Calculated properties

When a Si dangling bond (backed by three O) with added OH (charge 0; 4.5 Å into the amorphous SiO2 from the interface; nearest its centre are O at 0.5 Å, H at 1.0 Å and Si at 1.3 Å) in a stack of Si(110)–SiO2 interface is calculated with PBEsol on HSE06 geometries (remark: atoms' shifts narrowly missed their lab check; one small model of the interface), the initial-state Si 2p binding-energy shift caused by the defect (one atom 3.4 Å from the defect's centre, the lower in value of 2 sorts there) is -0.10 eV, the initial-state Si 2p binding-energy shift caused by the defect (one atom 3.4 Å from the defect's centre, the higher in value of 2 sorts there) is -0.01 eV, the initial-state O 1s binding-energy shift caused by the defect (one atom 3.4 Å from the defect's centre) is 0.10 eV, the initial-state O 1s binding-energy shift caused by the defect (one atom 3.5 Å from the defect's centre) is 0.03 eV, the initial-state O 1s binding-energy shift caused by the defect (one atom 3.6 Å from the defect's centre) is -0.09 eV and the initial-state Si 2p binding-energy shift caused by the defect (one atom 3.7 Å from the defect's centre) is 0.17 eV.

When an O vacancy (charge +1; spin moment 1 μB; 4.6 Å into the amorphous SiO2 from the interface; nearest its centre are Si at 2.1 Å, O at 2.7 Å and O at 2.8 Å) in a stack of SiO2 on 4H-SiC(1-100) is calculated with PBEsol on HSE06 geometries (remark: atoms' shifts narrowly missed their lab check; one small model of the interface; atoms move off their sites), the initial-state Si 2p binding-energy shift caused by the defect (one atom 3.8 Å from the defect's centre) is 0.05 eV, the initial-state O 1s binding-energy shift caused by the defect (one atom 3.8 Å from the defect's centre) is 0.68 eV, the initial-state O 1s binding-energy shift caused by the defect (one atom 3.9 Å from the defect's centre, the lower in value of 2 sorts there) is 0.27 eV, the initial-state O 1s binding-energy shift caused by the defect (one atom 3.9 Å from the defect's centre, the higher in value of 2 sorts there) is 0.65 eV and the initial-state Si 2p binding-energy shift caused by the defect (one atom 3.9 Å from the defect's centre) is 0.94 eV.